First-principles data

Within HSE06, SrAlGaS4 in I222 (remark: doubtful: two programs disagree under PBEsol) is found to have a mean distance from Ga to its 4 nearest neighbours of 2.285 Å.